First-principles data

Al₈Cu, thin (100)-oriented layer, thickness ≈ 8 Å, indexed as {110} in the underlying cubic cell, Co substituted for the outermost Al
functional: r2SCAN
density of states N(E) averaged over approximately EF ± 0.2 eV: 0.775 states/eV per atom
near-EF spin polarization: -41.16 %
maximum atom-resolved spin moment: 1.464 μB

Ag₆Pd₂Pt (100) (C2/m, #12), thickness t = 4.2 Å
functional: r2SCAN
remark: doubtful
density of states N(E) averaged over approximately EF ± 0.2 eV: 0.412 states/eV per atom

Pt₅W (101̄0) (R32, #155), thickness t = 4.2 Å
functional: r2SCAN
density of states N(E) averaged over approximately EF ± 0.2 eV: 0.798 states/eV per atom

Mg₅NiPd₄ (P4/mmm, #123)
functional: HSE06
remark: doubtful
density of states N(E) averaged over approximately EF ± 0.2 eV: 0.307 states/eV per atom

CTaTiZn (112̄0) (R3m, #160), thickness t = 7.7 Å
functional: GAM
density of states N(E) averaged over approximately EF ± 0.2 eV: 0.676 states/eV per atom

ZrNi2Sn (Fm-3m), (110) surface, 4.4 Å film
functional: PBEsol
density of states N(E) averaged over approximately EF ± 0.2 eV: 0.922 states/eV per atom

F₂NiPt (R3̄m, #166)
functional: r2SCAN
remark: doubtful
density of states N(E) averaged over approximately EF ± 0.2 eV: 0.392 states/eV per atom
average Fermi velocity: 4.652 10⁵ m/s
near-EF spin polarization: -61.00 %

MoSe₄V (Pm, #6)
functional: TM
density of states N(E) averaged over approximately EF ± 0.2 eV: 0.604 states/eV per atom

Ag2Al (P4/nmm)
functional: HSE06
remark: doubtful
density of states N(E) averaged over approximately EF ± 0.2 eV: 0.345 states/eV per atom

LaSi₃Ta (112̄0) (P6₃/mmc, #194), thickness t = 6.2 Å
functional: r2SCAN
density of states N(E) averaged over approximately EF ± 0.2 eV: 0.662 states/eV per atom

Pd₅Se (100) (C2/m, #12), thickness t = 15.4 Å
functional: PBEsol
density of states N(E) averaged over approximately EF ± 0.2 eV: 0.845 states/eV per atom

Al₅Ni, thin (110)-oriented layer, roughly 8 Å in thickness, outermost Al sites occupied by Cu
functional: HSE06
density of states N(E) averaged over approximately EF ± 0.2 eV: 0.290 states/eV per atom